First-principles data

Q: What does HSE06 give for a neutral platinum vacancy (next to 4 Pt and 8 Zn) in Pt3AuZn2 (P4/mmm) (periodic cell with 24 atoms)?
A: The density of states within about 0.4 eV of the Fermi level is 0.258 states/eV per atom.

Q: What does HSE06 give for YCu4Ga6 (P-6m2)?
A: The density of states within about 0.4 eV of the Fermi level is 0.278 states/eV per atom.

Task: estimate the r2SCAN result for tantalum replacing molybdenum (site 2 of 2) in NaMoO2 (P-1) (1 of 8 replaced).
Answer: density of states within about 0.4 eV of the Fermi level 0.138 states/eV per atom

Task: estimate the HSEsol result for manganese replacing platinum in B20 PtAl (x_Mn = 3.12%).
Answer: density of states within about 0.4 eV of the Fermi level 0.115 states/eV per atom, spin polarisation near the Fermi level -5.53 % and largest spin moment on one atom 4.246 μB

Q: What does LAK give for Zr2VCo3 (R-3m)?
A: The density of states within about 0.4 eV of the Fermi level is 0.807 states/eV per atom.

Q: What does PBEsol give for Mg2GdAg (I4/mmm)?
A: The density of states within about 0.4 eV of the Fermi level is 1.124 states/eV per atom and the largest spin moment on one atom is 7.172 μB.

Task: estimate the optPBE-vdW result for a neutral Te-on-Ti antisite (site 1 of 2) in Ti3NTe (Cmcm) (30-atom cell).
Answer: density of states within about 0.4 eV of the Fermi level 0.684 states/eV per atom

Q: What does SCAN+rVV10 give for lead replacing gallium in Ca3GaO (Pm-3m) (1 of 7 replaced)?
A: The density of states within about 0.4 eV of the Fermi level is 0.501 states/eV per atom.

Task: estimate the r2SCAN result for Mn6B2Si (Immm).
Answer: density of states within about 0.4 eV of the Fermi level 1.020 states/eV per atom

Task: estimate the r2SCAN+SOC result for ruthenium replacing titanium in L12 titanium trialuminide (Pm-3m) (x_Ru = 11.1%).
Answer: density of states within about 0.4 eV of the Fermi level 0.502 states/eV per atom

Task: estimate the BEEF-vdW result for neutral antisite magnesium on the palladium sublattice (next to 8 Pd and 4 Sc) in MgScPd6 (P4/mmm) (periodic cell with 32 atoms).
Answer: density of states within about 0.4 eV of the Fermi level 0.685 states/eV per atom

Task: estimate the HSE06 result for a neutral silicon vacancy in MgRhSi2 (Cmcm) (periodic cell with 32 atoms).
Answer: density of states within about 0.4 eV of the Fermi level 0.232 states/eV per atom

Task: estimate the r2SCAN+SOC result for silicon replacing carbon in Ti3AuC (Cmcm) (1 of 6 replaced).
Answer: density of states within about 0.4 eV of the Fermi level 0.726 states/eV per atom

Task: estimate the HSE06 result for a neutral lanthanum vacancy (site 2 of 4) in La9AlSn2 (P4/mmm) (periodic cell with 24 atoms).
Answer: density of states within about 0.4 eV of the Fermi level 0.963 states/eV per atom

Task: estimate the HSE06 result for a neutral Zn-on-Ti antisite (site 3 of 3) in Ti5Ru4Zn (P4/mmm) (40-atom cell).
Answer: density of states within about 0.4 eV of the Fermi level 0.250 states/eV per atom

Task: estimate the PBEsol result for Y2PtNiC (P4/mmm).
Answer: density of states within about 0.4 eV of the Fermi level 0.495 states/eV per atom